Simulation summary

| Crystal | Symmetry | Theory | Result |
|---|---|---|---|
| tetragonal Na2Ca2MgCo2Si2 | I4mm, tetragonal | r2SCAN+rVV10 | average volume per atom 22.8 Å³/atom |
| orthorhombic Co3Ni2Ga4Ge2 (cobalt nickel gallium germanide) | Immm, orthorhombic | DFT-r2SCAN | site magnetic moment (max.) 1.23 μ_B; magnetic polarization J 0.00 T; magnitude of the spin polarisation P at the Fermi energy 0.00 %; energy change from FM to the most stable non-FM ordering -8 meV per magnetic atom |